Crystal & Space group & Theory & Remark & ΔH$_{mix}$ relative to GeTe (I4/mmm) and SnTe (I4/mmm) [meV/atom] \\
\hline
ordered Sn$_{0.5}$Ge$_{0.5}$Te & #63 & optB88-vdW & doubtful: it includes the strain energy of another functional's geometry & 7.145 \\